Computed values

When tavorite lithium iron fluorosulphate (P-1, no. 2) is calculated with r²SCAN+U, the rms vibrational amplitude of lithium along a single axis at T = 0 K is 0.091 angstrom, the rms vibrational amplitude of iron along a single axis at T = 0 K is 0.045 angstrom, the rms vibrational amplitude of sulfur along a single axis at T = 0 K is 0.043 angstrom, the rms vibrational amplitude of oxygen along a single axis at T = 0 K is 0.064 angstrom and the rms vibrational amplitude of fluorine along a single axis at T = 0 K is 0.064 angstrom.

When pyrite-type lead(IV) oxide is calculated with r²SCAN, the rms vibrational amplitude of lead along a single axis at T = 0 K is 0.030 angstrom and the rms vibrational amplitude of oxygen along a single axis at T = 0 K is 0.061 angstrom.

When BaPb2BrF5 (P4/nmm, no. 129) is calculated with r²SCAN, the rms vibrational amplitude of barium along a single axis at T = 0 K is 0.040 angstrom, the rms vibrational amplitude of lead along a single axis at T = 0 K is 0.036 angstrom, the rms vibrational amplitude of bromine along a single axis at T = 0 K is 0.058 angstrom and the rms vibrational amplitude of fluorine along a single axis at T = 0 K is 0.068 angstrom.

When NaSr4B3N6 (Im-3m, no. 229) is calculated with r²SCAN, the rms vibrational amplitude of sodium along a single axis at T = 0 K is 0.058 angstrom, the rms vibrational amplitude of strontium along a single axis at T = 0 K is 0.042 angstrom, the rms vibrational amplitude of boron along a single axis at T = 0 K is 0.059 angstrom and the rms vibrational amplitude of nitrogen along a single axis at T = 0 K is 0.065 angstrom.

We ran r²SCAN+U on CaFe2Sb2(PO4)6 (R-3, no. 148) and found that its rms vibrational amplitude of calcium along a single axis at T = 0 K is 0.057 angstrom, its rms vibrational amplitude of iron along a single axis at T = 0 K is 0.039 angstrom, its rms vibrational amplitude of antimony along a single axis at T = 0 K is 0.030 angstrom, its rms vibrational amplitude of phosphorus along a single axis at T = 0 K is 0.039 angstrom and its rms vibrational amplitude of oxygen along a single axis at T = 0 K is 0.059 angstrom.

We ran r²SCAN on scandium titanium oxide (Sc2TiO5) (Pnma, no. 62) and found that its rms vibrational amplitude of scandium along a single axis at T = 0 K is 0.045 angstrom, its rms vibrational amplitude of titanium along a single axis at T = 0 K is 0.039 angstrom and its rms vibrational amplitude of oxygen along a single axis at T = 0 K is 0.058 angstrom.

We ran r²SCAN on Ba3Al2N4 (Pnna) and found that its rms vibrational amplitude of barium along a single axis at T = 0 K is 0.039 angstrom, its rms vibrational amplitude of aluminum along a single axis at T = 0 K is 0.045 angstrom and its rms vibrational amplitude of nitrogen along a single axis at T = 0 K is 0.061 angstrom.

We ran r²SCAN on Mn3SnC (Pm-3m) and found that its rms vibrational amplitude of manganese along a single axis at T = 0 K is 0.044 angstrom, its rms vibrational amplitude of tin along a single axis at T = 0 K is 0.036 angstrom and its rms vibrational amplitude of carbon along a single axis at T = 0 K is 0.055 angstrom.

When RhNbO4 (I41md) is calculated with r²SCAN, the rms vibrational amplitude of rhodium along a single axis at T = 0 K is 0.029 angstrom, the rms vibrational amplitude of niobium along a single axis at T = 0 K is 0.034 angstrom and the rms vibrational amplitude of oxygen along a single axis at T = 0 K is 0.053 angstrom.

We ran r²SCAN on the Ce-Rh-In compound Ce2RhIn8 (P4/mmm, no. 123) and found that its rms vibrational amplitude of cerium along a single axis at T = 0 K is 0.034 angstrom, its rms vibrational amplitude of rhodium along a single axis at T = 0 K is 0.037 angstrom and its rms vibrational amplitude of indium along a single axis at T = 0 K is 0.041 angstrom.

We ran r²SCAN+rVV10 on ordered Ba0.8Sr0.2Te (R-3m, no. 166) and found that its rms vibrational amplitude of barium along a single axis at T = 0 K is 0.041 angstrom, its rms vibrational amplitude of strontium along a single axis at T = 0 K is 0.046 angstrom and its rms vibrational amplitude of tellurium along a single axis at T = 0 K is 0.042 angstrom.

We ran r²SCAN+rVV10 on barium yttrium indium telluride (Ba2YInTe5) (Cmc2_1, no. 36) and found that its rms vibrational amplitude of barium along a single axis at T = 0 K is 0.043 angstrom, its rms vibrational amplitude of yttrium along a single axis at T = 0 K is 0.043 angstrom, its rms vibrational amplitude of indium along a single axis at T = 0 K is 0.044 angstrom and its rms vibrational amplitude of tellurium along a single axis at T = 0 K is 0.042 angstrom.

When K2AuPO4 (P2_1/m, no. 11) is calculated with r²SCAN, the rms vibrational amplitude of potassium along a single axis at T = 0 K is 0.063 angstrom, the rms vibrational amplitude of gold along a single axis at T = 0 K is 0.038 angstrom, the rms vibrational amplitude of phosphorus along a single axis at T = 0 K is 0.046 angstrom and the rms vibrational amplitude of oxygen along a single axis at T = 0 K is 0.066 angstrom.

We ran r²SCAN on titanium nickel gallium antimonide (Ti2Ni2GaSb) (I-42d, no. 122) and found that its rms vibrational amplitude of titanium along a single axis at T = 0 K is 0.041 angstrom, its rms vibrational amplitude of nickel along a single axis at T = 0 K is 0.039 angstrom, its rms vibrational amplitude of gallium along a single axis at T = 0 K is 0.039 angstrom and its rms vibrational amplitude of antimony along a single axis at T = 0 K is 0.032 angstrom.

We ran r²SCAN on strontium rhodium oxide (Sr3Rh2O6) (R-3c, no. 167) and found that its rms vibrational amplitude of strontium along a single axis at T = 0 K is 0.039 angstrom, its rms vibrational amplitude of rhodium along a single axis at T = 0 K is 0.032 angstrom and its rms vibrational amplitude of oxygen along a single axis at T = 0 K is 0.056 angstrom.

We ran r²SCAN+U on Fe3O2(PO4)2 (P2_1/c, no. 14) and found that its rms vibrational amplitude of iron along a single axis at T = 0 K is 0.040 angstrom, its rms vibrational amplitude of phosphorus along a single axis at T = 0 K is 0.039 angstrom and its rms vibrational amplitude of oxygen along a single axis at T = 0 K is 0.059 angstrom.

We ran r²SCAN+U on delafossite PdCrO2 and found that its rms vibrational amplitude of palladium along a single axis at T = 0 K is 0.035 angstrom, its rms vibrational amplitude of chromium along a single axis at T = 0 K is 0.035 angstrom and its rms vibrational amplitude of oxygen along a single axis at T = 0 K is 0.048 angstrom.

When magnesium tin oxide (Mg2Sn3O8) (P6_3mc, no. 186) is calculated with r²SCAN, the rms vibrational amplitude of magnesium along a single axis at T = 0 K is 0.051 angstrom, the rms vibrational amplitude of tin along a single axis at T = 0 K is 0.031 angstrom and the rms vibrational amplitude of oxygen along a single axis at T = 0 K is 0.053 angstrom.

When Li4WO5 (P-1) is calculated with r²SCAN, the rms vibrational amplitude of lithium along a single axis at T = 0 K is 0.089 angstrom, the rms vibrational amplitude of tungsten along a single axis at T = 0 K is 0.029 angstrom and the rms vibrational amplitude of oxygen along a single axis at T = 0 K is 0.054 angstrom.

We ran r²SCAN on the Cu-Sn compound Cu3Sn (P6_3/mmc, no. 194) and found that its rms vibrational amplitude of copper along a single axis at T = 0 K is 0.048 angstrom and its rms vibrational amplitude of tin along a single axis at T = 0 K is 0.037 angstrom.

When sulvanite Cu3NbTe4 (P-43m) is calculated with r²SCAN+rVV10, the rms vibrational amplitude of copper along a single axis at T = 0 K is 0.049 angstrom, the rms vibrational amplitude of niobium along a single axis at T = 0 K is 0.035 angstrom and the rms vibrational amplitude of tellurium along a single axis at T = 0 K is 0.038 angstrom.

When ThCr2Si2-type LaCo2Si2 is calculated with r²SCAN, the rms vibrational amplitude of lanthanum along a single axis at T = 0 K is 0.034 angstrom, the rms vibrational amplitude of cobalt along a single axis at T = 0 K is 0.040 angstrom and the rms vibrational amplitude of silicon along a single axis at T = 0 K is 0.048 angstrom.

When Mg3WO6 (R-3) is calculated with r²SCAN, the rms vibrational amplitude of magnesium along a single axis at T = 0 K is 0.051 angstrom, the rms vibrational amplitude of tungsten along a single axis at T = 0 K is 0.028 angstrom and the rms vibrational amplitude of oxygen along a single axis at T = 0 K is 0.055 angstrom.

When CaCuP (P63/mmc) is calculated with r²SCAN, the rms vibrational amplitude of calcium along a single axis at T = 0 K is 0.050 angstrom, the rms vibrational amplitude of copper along a single axis at T = 0 K is 0.045 angstrom and the rms vibrational amplitude of phosphorus along a single axis at T = 0 K is 0.050 angstrom.